* hcp-Ru symmetric tilt GB, GB plane (20-23), tilt axis [1-210]: RPBE (remark: not checked against measurements) work of separation per unit area 4.08 J/m2
* [1-10] symmetric tilt Σ33(225) GB in body-centred cubic Mo: DFT-r2SCAN (remark: not checked against measurements) work of separation per unit area 4.74 J/m2
* CsCl-type NiAl(110)/3.4 N atoms per nm²/CsCl-type NiAl(110) junction, listed from the bottom up, close-packed rows parallel: DFT-r2SCAN (remark: this method missed its lab check; an idealized interface) W_sep (weakest cleavage plane) 2.91 J/m2
* Σ19 (116)[1-10] symmetric tilt grain boundary in rock-salt TiN: DFT-PBEsol (remark: not checked against measurements) work of separation per unit area 1.78 J/m2
* Σ21 (111) twist grain boundary in fcc Ag: DFT-r2SCAN (remark: not checked against measurements) work of separation per unit area 1.64 J/m2
* Σ9 [1-10] (11 11 -1)/(-1-11) ATGB in fcc Ir: DFT-r2SCAN (remark: not checked against measurements) work of separation per unit area 4.24 J/m2
* Σ29 (520)[001] symmetric tilt grain boundary in diamond-cubic C: DFT-PBEsol (remark: not checked against measurements) work of separation per unit area 8.46 J/m2
* Σ29 (520)[001] symmetric tilt grain boundary in bcc Ta: DFT-r2SCAN (remark: not checked against measurements; the work of separation may be too high; may not be converged) work of separation per unit area 3.85 J/m2
* CsCl-type RhAl Σ3 (552)/(112)[1-10] asymmetric tilt grain boundary: RPBE (remark: not checked against measurements) work of separation per unit area 2.54 J/m2
* fcc Cu Σ51(551)[1-10] STGB: DFT-r2SCAN (remark: not checked against measurements) work of separation per unit area 2.86 J/m2
* Σ3 (112)[1-10] symmetric tilt grain boundary in bcc W: DFT-r2SCAN (remark: not checked against measurements) work of separation per unit area 6.65 J/m2
* N-decorated interface (3.3 N/nm²) between two Si-terminated fluorite CoSi2(111) crystals, listed from the bottom up, close-packed rows parallel, the two leads aligned: DFT-PBEsol (remark: the same calculation in r2SCAN missed its lab check; an idealized interface; a lower structure may exist) W_sep (weakest cleavage plane) 3.19 J/m2
* coincidence interface of tetragonal MoSi2(110) with N-terminated WC-type TaN(0001), matched at 4:9 surface cells, rotated by 0.1°, TaN strained by 2.8% and 2.5%: r²SCAN+rVV10 (remark: the same calculation in r2SCAN missed its lab check; an idealized interface; the parted face is only metastable) W_sep for adhesive failure, both faces keeping their interfacial atoms 4.00 J/m2
* hcp-Os symmetric tilt GB, GB plane (22-43), tilt axis [1-100]: RPBE (remark: not checked against measurements) work of separation per unit area 4.86 J/m2
* Σ5 (210)[001] symmetric tilt grain boundary in diamond-cubic Ge: DFT-PBEsol (remark: not checked against measurements) work of separation per unit area 1.88 J/m2
* the Σ15 (5-12)[11-2] symmetric tilt grain boundary in diamond-cubic Si: DFT-HSE06 (remark: not checked against measurements; may depend on the cell's size) work of separation per unit area 2.34 J/m2
* the (1 0 11)[010] symmetric tilt grain boundary in C11b MoSi2: DFT-PBEsol (remark: not checked against measurements) work of separation per unit area 3.51 J/m2
* (11-22) twin boundary in WC-type TaN: RPBE (remark: not checked against measurements) work of separation per unit area 3.16 J/m2
* (221) twin boundary of monoclinic HfO2: DFT-HSE06 (remark: not checked against measurements) work of separation per unit area 1.55 J/m2
* Σ7 (321)[-111] symmetric tilt grain boundary in bcc Nb: DFT-PBEsol (remark: not checked against measurements; the work of separation may be too high) work of separation per unit area 4.03 J/m2
* (221) twin boundary in MnP-type NiSi: DFT-r2SCAN (remark: not checked against measurements; a lower structure may exist; the cut leaves faces that lie above the crystal's plain ones) work of separation per unit area 2.89 J/m2
* Σ5 (310)[001] symmetric tilt grain boundary in rock-salt MgO: DFT-r2SCAN (remark: not checked against measurements) work of separation per unit area 1.51 J/m2
* (112)[1-10] symmetric tilt grain boundary in θ-CuAl2: DFT-PBEsol (remark: not checked against measurements; a lower structure may exist) work of separation per unit area 2.48 J/m2
* twin boundary on the (201) plane of β-Ga2O3: DFT-r2SCAN (remark: not checked against measurements; may depend on the cell's size) work of separation per unit area 1.98 J/m2
* Σ7 (21-30)[0001] symmetric tilt grain boundary in hcp Zr: RPBE (remark: not checked against measurements; a lower structure may exist; the work of separation may be too high; may not be converged; may depend on the cell's size) work of separation per unit area 2.76 J/m2
* (01-12) twin boundary in corundum Al2O3: DFT-HSE06 (remark: not checked against measurements) work of separation per unit area 2.88 J/m2
* O-decorated interface (2.6 O/nm²) between two B20 CoSi(001) crystals, listed from the bottom up, close-packed rows parallel: DFT-PBEsol (remark: the same calculation in r2SCAN missed its lab check; an idealized interface; the parted faces rebuild) W_sep (weakest cleavage plane) 3.50 J/m2
* the (314) twin boundary in β-Sn: RPBE (remark: not checked against measurements; a lower structure may exist; may depend on the cell's size) work of separation per unit area 0.43 J/m2
* the Σ77 (8-23)[11-2] symmetric tilt grain boundary in CsCl-type IrAl: DFT-PBEsol (remark: not checked against measurements) work of separation per unit area 3.66 J/m2
* the Σ11 (995)/(-3 -3 13)[1-10] asymmetric tilt grain boundary in fcc Rh: DFT-r2SCAN (remark: not checked against measurements; a lower structure may exist; the work of separation may be too high; may not be converged; may depend on the cell's size) work of separation per unit area 4.16 J/m2
* Σ39 (752)[-111] symmetric tilt grain boundary in CsCl-type RuAl: DFT-PBEsol (remark: not checked against measurements) work of separation per unit area 3.92 J/m2
* (31-42) TB in h.c.p. Ti: DFT-PBEsol (remark: not checked against measurements; may depend on the cell's size; the boundary is a wide layer) work of separation per unit area 3.85 J/m2